NiPt$_{4}$Fe$_{5}$ in Pmmm; DFT (PBEsol); polycrystalline longitudinal elastic wave velocity v$_{l}$ 5.062 km s⁻¹; transverse wave speed c$_{T}$ in a polycrystalline solid 2.700 km s⁻¹; θ$_{D}$^el 382.5 K
CoMn$_{3}$Si in P2$_{1}$3; PET-OMat-S (machine-learned potential); polycrystalline longitudinal elastic wave velocity v$_{l}$ 6.204 km s⁻¹; transverse wave speed c$_{T}$ in a polycrystalline solid 3.394 km s⁻¹; θ$_{D}$^el 498.4 K
PbAgCs$_{2}$Br$_{5}$Cl in I4mm; DFT (r2SCAN); polycrystalline longitudinal elastic wave velocity v$_{l}$ 2.905 km s⁻¹; transverse wave speed c$_{T}$ in a polycrystalline solid 1.487 km s⁻¹; θ$_{D}$^el 151.7 K
ZnPt$_{5}$Mn$_{2}$ in Pbam; DFT (PBEsol); polycrystalline longitudinal elastic wave velocity v$_{l}$ 4.545 km s⁻¹; transverse wave speed c$_{T}$ in a polycrystalline solid 2.322 km s⁻¹; θ$_{D}$^el 318.8 K
GaCuGe in F$\bar{4}$3m; PET-MAD-S 1.6 (machine-learned potential); polycrystalline longitudinal elastic wave velocity v$_{l}$ 4.337 km s⁻¹; transverse wave speed c$_{T}$ in a polycrystalline solid 2.155 km s⁻¹; θ$_{D}$^el 284.0 K
InGa3Al2P3Sb2As in P1; PET-OMat-S (machine-learned potential); polycrystalline longitudinal elastic wave velocity v$_{l}$ 4.802 km s⁻¹; transverse wave speed c$_{T}$ in a polycrystalline solid 2.732 km s⁻¹; θ$_{D}$^el 309.0 K
NbVNi6 in P-6m2; hybrid DFT (HSE06); polycrystalline longitudinal elastic wave velocity v$_{l}$ 6.404 km s⁻¹; transverse wave speed c$_{T}$ in a polycrystalline solid 3.394 km s⁻¹; θ$_{D}$^el 502.1 K
AgCu$_{3}$O$_{4}$ in Fmmm; hybrid DFT (HSE06); polycrystalline longitudinal elastic wave velocity v$_{l}$ 5.033 km s⁻¹; transverse wave speed c$_{T}$ in a polycrystalline solid 1.668 km s⁻¹; θ$_{D}$^el 247.5 K
Ni$_{4}$Ba$_{4}$SiGe$_{7}$ in Cm; DFT (PBEsol); polycrystalline longitudinal elastic wave velocity v$_{l}$ 4.331 km s⁻¹; transverse wave speed c$_{T}$ in a polycrystalline solid 2.381 km s⁻¹; θ$_{D}$^el 287.1 K
GaAlInP$_{3}$ in Cm; PET-OMAD-S (machine-learned potential); polycrystalline longitudinal elastic wave velocity v$_{l}$ 5.433 km s⁻¹; transverse wave speed c$_{T}$ in a polycrystalline solid 2.984 km s⁻¹; θ$_{D}$^el 353.3 K
Nb2Pt2Ag5Pd3 in Cm; DFT (PBEsol); polycrystalline longitudinal elastic wave velocity v$_{l}$ 4.555 km s⁻¹; transverse wave speed c$_{T}$ in a polycrystalline solid 2.200 km s⁻¹; θ$_{D}$^el 293.6 K
CuAgYLa in F$\bar{4}$3m; PET-OMAD-S (machine-learned potential); polycrystalline longitudinal elastic wave velocity v$_{l}$ 3.525 km s⁻¹; transverse wave speed c$_{T}$ in a polycrystalline solid 1.599 km s⁻¹; θ$_{D}$^el 187.5 K
Pt$_{10}$Sc$_{2}$SiGe in I4/mmm; DFT (PBEsol); polycrystalline longitudinal elastic wave velocity v$_{l}$ 4.634 km s⁻¹; transverse wave speed c$_{T}$ in a polycrystalline solid 2.406 km s⁻¹; θ$_{D}$^el 320.7 K
Ni$_{5}$Pt$_{6}$Mn in P2/m; DFT (PBEsol); polycrystalline longitudinal elastic wave velocity v$_{l}$ 4.711 km s⁻¹; transverse wave speed c$_{T}$ in a polycrystalline solid 2.466 km s⁻¹; θ$_{D}$^el 349.6 K
Sr6LiMgPd6 intermetallic in C2/m, No. 12; DFT (PBEsol); polycrystalline longitudinal elastic wave velocity v$_{l}$ 3.633 km s⁻¹; transverse wave speed c$_{T}$ in a polycrystalline solid 1.933 km s⁻¹; θ$_{D}$^el 220.2 K
spinel TiS$_{2}$; DFT (r2SCAN); polycrystalline longitudinal elastic wave velocity v$_{l}$ 5.629 km s⁻¹; transverse wave speed c$_{T}$ in a polycrystalline solid 3.296 km s⁻¹; θ$_{D}$^el 403.2 K; vs expt.: TiS2 (P-3m1): Debye temperature = 234 K (powder, calorimetric, from T^3 term, counting one atom per formula unit, low-temperature heat capacity)